Simulation summary

compound & space group & system & functional & remark & result \\
\hline
4H-SiC & - & interstitial Co, 4H polytype, charge 0, spin 1/2, about Cs symmetry, nucleus: Si with 4 C at 1.81 to 1.89 Å, 3.79 Å from the atom with the most spin & r2SCAN on HSE06 geometries & this charge is never the stable one & net spin on the atom (in its Voronoi cell) 0.009 electrons \\
diamond cubic Si & - & Te on a lattice site complexed with a Si vacancy, charge -1, spin 1/2, about Cs symmetry, nucleus: Si with 3 Si at 2.35 to 2.36 Å and 1 Te at 2.62 Å, 4.52 Å from the atom with the most spin, mean of 2 alike & r2SCAN on HSE06 geometries & - & net spin on the atom (in its Voronoi cell) 0.027 electrons \\
m-HfO2 & - & vacant O site complexed with a vacant O site, charge +1, spin 1/2, on the O site with 4 Hf at a mean 2.20 Å and the O site with 3 Hf at a mean 2.08 Å, about C1 symmetry, nucleus: Hf with 6 O at 2.03 to 2.22 Å, with the most spin & PBEsol on HSE06 geometries & - & net spin on the atom (in its Voronoi cell) 0.215 electrons \\
zinc-blende Si0.5Ge0.5 & No. 216 & C at the Si position complexed with a vacant Si site, an ordered alloy, charge +1, spin 1/2, about Cs symmetry, nucleus: Ge with 3 Si at 2.40 to 2.43 Å, 4.16 Å from the atom with the most spin & r2SCAN on HSE06 geometries & sensitive to the k-mesh & net spin on the atom (in its Voronoi cell) 0.176 electrons \\
β-Si3N4 & - & vacant N site complexed with interstitial H, charge +1, spin 1/2, on the N site with 3 Si at a mean 1.73 Å, about Cs symmetry, nucleus: Si with 3 N at 1.69 to 1.71 Å, 3.1 Å from the atom with the most spin & PBEsol on HSE06 geometries & this charge is never the stable one & net spin on the atom (in its Voronoi cell) 0.153 electrons \\
α-quartz SiO2 & P3221 & As on Si's site next to F on O's site, charge -1, spin 1/2, about C1 symmetry, nucleus: Si with 4 O at 1.60 to 1.63 Å, 3.0 Å from the atom with the most spin & DFT-HSE06 & this charge is never the stable one & net spin on the atom (in its Voronoi cell) 0.002 electrons; net s spin on the atom (in its PAW sphere) 0.001 electrons; net p spin on the atom (in its PAW sphere) 0.001 electrons \\
hexagonal La2O3 & - & Al at the La position, charge +1, spin 1/2, about Cs symmetry, nucleus: La with 7 O at 2.35 to 2.77 Å, 4.98 Å from the atom with the most spin, mean of 2 alike & DFT-HSE06 & - & net spin on the atom (in its Voronoi cell) 0.000 electrons \\
wurtzite GaN & No. 186 & Ti at the Ga position, charge 0, spin 1/2, about Cs symmetry, nucleus: Ti with 4 N at 1.99 to 2.04 Å, part of the defect and with the most spin & r2SCAN on HSE06 geometries & - & net spin on the atom (in its Voronoi cell) 0.851 electrons \\